At the r2SCAN+rVV10 level, amorphous Si50Ta50 oxide (remark: a learned potential made the glass) shows an electronic contribution to the dielectric constant of 3.16 and a relative permittivity εr (static) of 9.38.
According to r2SCAN+rVV10, Al2O3–Ta2O5–TiO2–SiO2 glass (40 mol% Al2O3, 13.8 mol% Ta2O5, 26.2 mol% TiO2, 20 mol% SiO2) (remark: a learned potential made the glass) has an electronic contribution to the dielectric constant of 3.45 and a relative permittivity εr (static) of 10.9.
According to r2SCAN+rVV10, Si0.7Mg0.3O1.02N0.46 glass (remark: a learned potential made the glass) has an electronic contribution to the dielectric constant of 2.93 and a relative permittivity εr (static) of 8.25.
According to r2SCAN+rVV10, Nb2O5–HfO2–La2O3 glass (40 mol% Nb2O5, 40 mol% HfO2, 20 mol% La2O3) (remark: a learned potential made the glass) has an electronic contribution to the dielectric constant of 4.42 and a relative permittivity εr (static) of 22.8.
At the r2SCAN+rVV10 level, Si0.91Mg0.09O0.59N0.88 glass (remark: a learned potential made the glass) shows an electronic contribution to the dielectric constant of 3.35 and a relative permittivity εr (static) of 7.38.
At the r2SCAN+rVV10 level, Al2O3-HfO2 glass (molar ratio 75.4:24.6) (remark: a learned potential made the glass) shows an electronic contribution to the dielectric constant of 3.08 and a relative permittivity εr (static) of 10.4.
At the r2SCAN+rVV10 level, In2O3-ZnO-SnO2 glass (molar ratio 43.9:43.2:12.9) (remark: a learned potential made the glass) shows an electronic contribution to the dielectric constant of 4.53 and a relative permittivity εr (static) of 16.2.
According to r2SCAN+rVV10, In2O3–SnO2–ZnO–SiO2 glass (47.1 mol% In2O3, 26.5 mol% SnO2, 19.1 mol% ZnO, 7.4 mol% SiO2) (remark: a learned potential made the glass) has an electronic contribution to the dielectric constant of 4.30 and a relative permittivity εr (static) of 15.0.
According to r2SCAN+rVV10, Al2O3–Y2O3–SiO2–B2O3 glass (46.2 mol% Al2O3, 20.5 mol% Y2O3, 29.1 mol% SiO2, 4.3 mol% B2O3) (remark: a learned potential made the glass) has an electronic contribution to the dielectric constant of 2.95 and a relative permittivity εr (static) of 9.99.
At the r2SCAN+rVV10 level, amorphous Si69Mg31 oxide (remark: a learned potential made the glass) shows an electronic contribution to the dielectric constant of 2.33 and a relative permittivity εr (static) of 5.67.
According to r2SCAN+rVV10, amorphous Sb40As26Se34 (remark: a learned potential made the glass) has an electronic contribution to the dielectric constant of 16.4 and a relative permittivity εr (static) of 35.1.
According to r2SCAN+rVV10, amorphous Si42Ti32Ge26 oxide (remark: a learned potential made the glass) has an electronic contribution to the dielectric constant of 2.98 and a relative permittivity εr (static) of 7.28.
According to r2SCAN+rVV10, As40S35Te25 glass (remark: a learned potential made the glass) has an electronic contribution to the dielectric constant of 9.91 and a relative permittivity εr (static) of 16.3.
At the r2SCAN+rVV10 level, TiO2–Ta2O5–TeO2 glass (25.8 mol% TiO2, 12.4 mol% Ta2O5, 61.8 mol% TeO2) (remark: a learned potential made the glass) shows an electronic contribution to the dielectric constant of 4.71 and a relative permittivity εr (static) of 23.8.
According to r2SCAN+rVV10, B0.62Ca0.21Si0.17O0.87N0.41 glass (remark: a learned potential made the glass) has an electronic contribution to the dielectric constant of 2.86 and a relative permittivity εr (static) of 6.89.
At the r2SCAN+rVV10 level, Sc2O3-Y2O3 glass (molar ratio 50:50) (remark: a learned potential made the glass) shows an electronic contribution to the dielectric constant of 4.08 and a relative permittivity εr (static) of 19.7.